formula & case & method & remark & result \\
\hline
gaseous Zn(OtBu) & name: (tert-butoxo)zinc & r2SCAN-D4//ωB97X-D3(BJ) & not checked against measurements & vertical ionisation energy (VIE) 8.16 eV; EA_v 1.41 eV; EA_ad 1.60 eV; vertical detachment energy of the anion 1.84 eV \\
gaseous AlH2(OtBu) & name: (tert-butoxo)dihydridoaluminium & ωB97M-V//ωB97X-D3(BJ) & not checked against measurements & vertical ionisation energy (VIE) 10.01 eV; adiabatic IE 9.28 eV \\
gaseous IrF5 & name: iridium pentafluoride & ωB97M-V//ωB97X-D3(BJ) & not checked against measurements; includes a large, rough spin-orbit shift & vertical ionisation energy (VIE) 12.57 eV; adiabatic IE 12.27 eV \\
gaseous IrF3 & name: iridium trifluoride & CCSD(T)//ωB97X-D3(BJ) & not checked against measurements & vertical ionisation energy (VIE) 11.19 eV; EA_v 2.56 eV \\